First-principles data

Calculations on an Au substitutional on Ga (AuGa) in GaAl7N8 [Cm, No. 8] (an ordered alloy) with G0W0 from r2SCAN + r2SCAN relaxation energies (remark: spin-orbit coupling matters here, and is left out; less sure for a partly filled d or f shell; the host's gap may be too narrow; not converged with the cell's size; not checked against measurements) yield a transition level ε(-/2-) measured from the VBM of 2.98 eV. Calculations on self-trapped holes (a peroxide at charge +2) in amorphous InGaZnO4 (cooled at 270 K/ps) (mean over sites at the top of the valence band) with r²SCAN (remark: a learned potential made the glass; not checked against measurements, and a related check on crystals missed) yield a transition level ε(2+/0) measured from the VBM of -0.11 eV. Calculations on Pd on Mo's site in free-standing monolayer 2H-MoS2 with rev-vdW-DF2 (remark: such values missed their lab check) yield a transition level ε(+/0) measured from the VBM of 0.26 eV. Calculations on Ti on Zn's site in MgZnSe2 [P-4m2] (an ordered alloy) with r2SCAN+rVV10 with HSE06 band edges (remark: less sure for a partly filled d or f shell; the host's gap may be too narrow; this method missed its lab check) yield a transition level ε(2+/+) measured from the VBM of 0.86 eV, a transition level ε(2+/+) measured down from the CBM of 2.09 eV, a transition level ε(+/0) measured from the VBM of 1.86 eV and a transition level ε(+/0) measured down from the CBM of 1.08 eV. Calculations on the As-Cl pair (AsSi–ClC) in 4H-silicon carbide (in its lowest form at each charge) with DD-r2SCAN (remark: not checked against measurements) yield a transition level ε(+/0) measured from the VBM of 2.66 eV, a pressure coefficient of the energy separation from the VBM up to the (+1/0) level of 6 meV/GPa and a rate of change with pressure of EC − ET for the (+1/0) level of -3 meV/GPa. With HISS, we obtain for a N vacancy (VN) in cubic boron nitride (net spin 0 μB at charge +1 and 1 μB at charge 0) (remark: this method missed its lab check) a transition level ε(+/0) measured from the VBM of 5.24 eV and a transition level ε(+/0) measured down from the CBM of 1.41 eV. With G0W0 from r2SCAN + r2SCAN relaxation energies, we obtain for a Pt substitutional on Zn (PtZn) in Zn4SeS3 [P-43m, No. 215] (an ordered alloy) (remark: spin-orbit coupling matters here, and is left out; less sure for a partly filled d or f shell; the host's gap may be too narrow; not converged with the cell's size; not checked against measurements) a transition level ε(-/2-) measured from the VBM of 2.93 eV. Calculations on the Ge-La pair (GeAl–LaAl) in α-alumina [R-3c, No. 167] (in its lowest form at each charge) with r²SCAN (remark: one charge would lose its carrier to a band; not checked against measurements) yield a transition level ε(2+/+) measured from the VBM of -0.05 eV, a pressure coefficient of the energy separation from the VBM up to the (+2/+1) level of -3 meV/GPa and a rate of change with pressure of EC − ET for the (+2/+1) level of 52 meV/GPa. With HSE06, we obtain for Au at an interstitial site (Au_i) in InAl7N8 [Cm, No. 8] (an ordered alloy) (remark: a lower state may be missing; spin-orbit coupling matters here, and is left out; less sure for a partly filled d or f shell; the host's gap may be too narrow; this method missed its lab check) a transition level ε(+/-) measured from the VBM of 4.10 eV and a transition level ε(+/-) measured down from the CBM of 0.44 eV. Calculations on the Al-N pair (AlSi–NO) in quartz (silica) [P3221, No. 154] (in its lowest form at each charge) with HSE06 (remark: the pair may not be bound; not checked against measurements) yield a transition level ε(0/-) measured from the VBM of 3.12 eV, a pressure coefficient of the energy separation from the VBM up to the (0/-1) level of -23 meV/GPa and a rate of change with pressure of EC − ET for the (0/-1) level of 128 meV/GPa. With DD-r2SCAN, we obtain for the Ge-Mn pair (GeGa–MnGa) in wurtzite gallium nitride (net spin 4 μB at charge +1 and 5 μB at charge 0) a transition level ε(+/0) measured from the VBM of 1.35 eV and a transition level ε(+/0) measured down from the CBM of 2.34 eV. Calculations on a N substitutional on O (NO) in rutile germanium dioxide [P42/mnm, No. 136] (net spin 0 μB at charge +5 and 1 μB at charge +4, in a metastable form at charge +5) with HSE06 (remark: it has rearranged away from the named sites; the same atoms are lower as another defect; an unsure charge correction) yield a transition level ε(5+/4+) measured from the VBM of 0.02 eV and a transition level ε(5+/4+) measured down from the CBM of 3.75 eV. Experiment gives CdTe (F-43m) a defect level above the valence band of 0.146 eV (for Cu, acceptor on Cd site, 1s3/2 ground state). Calculations on Cu on Cd's site in zinc-blende CdTe [F-43m] (in its lowest form at each charge) with HSE06 (remark: not checked against measurements) yield a transition level ε(0/-) measured from the VBM of 0.22 eV, a pressure coefficient of the energy separation from the VBM up to the (0/-1) level of -9 meV/GPa and a rate of change with pressure of EC − ET for the (0/-1) level of 95 meV/GPa. Calculations on Er on Sn's site in alpha-SnO [P4/nmm] with DD-RSH-CAM + a hydrogenic model with r2SCAN's band mass (remark: an unsure finite-size correction; the host's gap may be too wide; this method missed its lab check; 4f levels left out) yield a transition level ε(+/0) measured from the VBM of 0.55 eV. Calculations on the S-vacancy pair (SP–VGa) in zinc blende gallium phosphide [F-43m, No. 216] (in its lowest form at each charge) with DD-r2SCAN (remark: the spin is unsure; not checked against measurements) yield a transition level ε(0/-) measured from the VBM of 0.60 eV, a pressure coefficient of the energy separation from the VBM up to the (0/-1) level of -10 meV/GPa and a rate of change with pressure of EC − ET for the (0/-1) level of -8 meV/GPa. Calculations on a Si substitutional on Sb (SiSb) in stibnite antimony trisulfide [Pnma, No. 62] (on the 4c site with 5 S neighbours at a mean 2.70 Å) with r2SCAN+rVV10 with HSE06 band edges (remark: this method missed its lab check) yield a transition level ε(+/-) measured from the VBM of 1.39 eV and a transition level ε(+/-) measured down from the CBM of 0.43 eV. Calculations on a Ti substitutional on Cu (TiCu) in cuprite cuprous oxide with r2SCAN with HSE06 band edges (remark: spin-orbit coupling matters here, and is left out; less sure for a partly filled d or f shell; this method missed its lab check) yield a transition level ε(+/0) measured from the VBM of 1.16 eV and a transition level ε(+/0) measured down from the CBM of 0.87 eV. Calculations on a Pt substitutional on Sc (PtSc) in cubic scandium oxide (on the 24d site with 6 O neighbours at a mean 2.12 Å) with r2SCAN with HSE06 band edges (remark: spin-orbit coupling matters here, and is left out; less sure for a partly filled d or f shell; a charge may not be stable; the carriers may be the host's own; the host's gap may be too narrow) yield a transition level ε(3+/2+) measured from the VBM of 0.29 eV and a transition level ε(3+/2+) measured down from the CBM of 5.40 eV. Calculations on Cr at an interstitial site (Cr_i) in HfZrO4 (HZO) [P21, No. 4] (an ordered alloy) with HSE06 (remark: a lower state may be missing; less sure for a partly filled d or f shell; an unsure finite-size correction; the host's gap may be too narrow; this method missed its lab check) yield a transition level ε(5+/4+) measured from the VBM of 0.32 eV and a transition level ε(5+/4+) measured down from the CBM of 5.41 eV. Calculations on the N-N pair (NO–NO) in monoclinic hafnium oxide (on the O site with 3 Hf neighbours at a mean 2.08 Å and the O site with 3 Hf neighbours at a mean 2.08 Å, net spin 0 μB at charge 0 and 1 μB at charge -1, in a metastable form at charge -1) with HSE06 (remark: it has rearranged away from the named sites; one charge is never the lowest (negative U)) yield a transition level ε(0/-) measured from the VBM of 4.97 eV and a transition level ε(0/-) measured down from the CBM of 0.75 eV. With HSE06, we obtain for Hf on Ga's site next to Li on Ga's site in beta-Ga2O3 [C2/m] (in its lowest form at each charge) (remark: not checked against measurements) a transition level ε(0/-) measured from the VBM of 1.15 eV, a pressure coefficient of the energy separation from the VBM up to the (0/-1) level of -1 meV/GPa and a rate of change with pressure of EC − ET for the (0/-1) level of 47 meV/GPa. Calculations on a Sn substitutional on Se (SnSe) in MgZn7Se8 [F-43m, No. 216] (an ordered alloy, on the 16e site with 4 Zn neighbours at a mean 2.47 Å) with r2SCAN with HSE06 band edges (remark: may be too deep; the host's gap may be too narrow) yield a transition level ε(2+/+) measured from the VBM of 0.44 eV, a transition level ε(2+/+) measured down from the CBM of 2.06 eV, a transition level ε(+/0) measured from the VBM of 1.19 eV and a transition level ε(+/0) measured down from the CBM of 1.30 eV. With DD-r2SCAN, we obtain for the Be-H pair (Be_C–H_i) in C (carbon) [Fd-3m, No. 227] (in its lowest form at each charge) a transition level ε(0/-) measured from the VBM of 0.91 eV, a pressure coefficient of the energy separation from the VBM up to the (0/-1) level of -2 meV/GPa and a rate of change with pressure of EC − ET for the (0/-1) level of 8 meV/GPa. Calculations on Re on Mg's site in MgZnO2 [Pmc21] (an ordered alloy) with HSE06 (remark: spin-orbit coupling matters here, and is left out; less sure for a partly filled d or f shell; the host's gap may be too narrow) yield a transition level ε(4+/3+) measured from the VBM of 0.69 eV, a transition level ε(4+/3+) measured down from the CBM of 3.18 eV, a transition level ε(3+/2+) measured from the VBM of 2.05 eV and a transition level ε(3+/2+) measured down from the CBM of 1.82 eV.